Simulation summary

Q: What does HSE06 ΔSCF on r2SCAN+rVV10 geometries give for Si(110):H with a single H on every topmost Si atom?
A: The core-level Si 2p3/2 binding energy (interior line, about 4 Å deep, from the vacuum level, calibrated to one measured line) is 103.96 eV.